| Formula | System | Method | Remark | QCC C_Q for In-115 [MHz] |
|---|---|---|---|---|
| low-density a-InGaZnO4 model with ρ = 5.24 g·cm⁻³ | In atom (bonded to 5 O and 1 H; to 6 O without the defect; 2.14 Å from the defect) at an O vacancy holding two H (charge 0; as two H on metals; the missing O was bonded to 2 In and 2 Zn; nearest metals In at 1.9 Å, In at 2.2 Å, Zn at 2.3 Å, Zn at 2.3 Å and Ga at 3.4 Å) | HSE06 on r²SCAN geometries | such values missed their lab check, which had only other elements; a learned potential made the glass | -257 |